Computed values

AuNbTa4 (Amm2); r²SCAN; computed band gap 0.0 eV